DFT results

orthorhombic Cu2TiTe3 [Imm2, orthorhombic] by r2SCAN => ρ 5.679 g cm⁻³, mean distance to the closest neighbouring atom 2.585 Å, length of lattice vector a 4.285 Å, unit-cell parameter b 12.57 Å, lattice parameter c 6.054 Å, average Ti-site bond length (4 nearest neighbors) 2.645 Å
rhombohedral K3RbSeTe [R3m, rhombohedral] by r2SCAN => ρ 2.629 g cm⁻³, mean distance to the closest neighbouring atom 3.399 Å, length of lattice vector a 5.684 Å, lattice parameter c 27.72 Å, Rb–neighbour distance averaged over the 4 closest atoms 3.496 Å, K–neighbour distance averaged over the 4 closest atoms 3.470 Å
orthorhombic Hf4Sn2Bi3Sb3 [Fmm2, orthorhombic] by r2SCAN => ρ 10.77 g cm⁻³, mean distance to the closest neighbouring atom 2.994 Å, length of lattice vector a 8.265 Å, unit-cell parameter b 8.268 Å, lattice parameter c 17.54 Å, Sb–neighbour distance averaged over the 5 closest atoms 3.071 Å
trigonal BaNiZnBr6 [P312, trigonal] by r2SCAN => ρ 4.452 g cm⁻³, mean distance to the closest neighbouring atom 2.643 Å, length of lattice vector a 6.755 Å, lattice parameter c 6.992 Å, average Br-site bond length (2 nearest neighbors) 2.590 Å
Sn5HgSe6 [C2/m] by r2SCAN => ρ 6.596 g cm⁻³, mean distance to the closest neighbouring atom 2.953 Å, length of lattice vector a 7.303 Å, unit-cell parameter b 12.68 Å, lattice parameter c 7.305 Å, β angle of the conventional unit cell 109.2 degrees
tetragonal Rb2Mg2H4ClF [I4/mmm, tetragonal] by r2SCAN => ρ 2.867 g cm⁻³, mean distance to the closest neighbouring atom 2.307 Å, length of lattice vector a 5.974 Å, lattice parameter c 9.023 Å, F–neighbour distance averaged over the 2 closest atoms 2.048 Å, Cl–neighbour distance averaged over the 2 closest atoms 2.463 Å
monoclinic GeTiO4 [P21/c, monoclinic] by r2SCAN => ρ 5.176 g cm⁻³, mean distance to the closest neighbouring atom 1.895 Å, length of lattice vector a 5.374 Å, unit-cell parameter b 4.491 Å, lattice parameter c 5.347 Å, β angle of the conventional unit cell 113.5 degrees
tetragonal Y2CuIr [P4/mmm, tetragonal] by PBEsol => ρ 9.167 g cm⁻³, mean distance to the closest neighbouring atom 2.944 Å, Ir–neighbour distance averaged over the 8 closest atoms 2.944 Å, Cu–neighbour distance averaged over the 8 closest atoms 2.944 Å
monoclinic SrS2 [C2/c, monoclinic] by r2SCAN => ρ 3.266 g cm⁻³, mean distance to the closest neighbouring atom 2.413 Å, length of lattice vector a 9.083 Å, unit-cell parameter b 4.562 Å, lattice parameter c 8.475 Å, β angle of the conventional unit cell 118.5 degrees
tetragonal RhPtNi2Ge2 [P4mm, tetragonal] by r2SCAN => ρ 11.72 g cm⁻³, mean distance to the closest neighbouring atom 2.388 Å, length of lattice vector a 3.583 Å, lattice parameter c 6.188 Å, average Rh-site bond length (13 nearest neighbors) 2.819 Å
trigonal MgHg2S3 [P3m1, trigonal] by HSE06 => ρ 5.802 g cm⁻³, mean distance to the closest neighbouring atom 2.513 Å, length of lattice vector a 4.141 Å, lattice parameter c 20.11 Å, average Hg-site bond length (4 nearest neighbors) 2.553 Å
hexagonal Mg6AgGa2 [P-62m, hexagonal] by r2SCAN => ρ 3.706 g cm⁻³, mean distance to the closest neighbouring atom 2.857 Å, average Ag-site bond length (11 nearest neighbors) 2.918 Å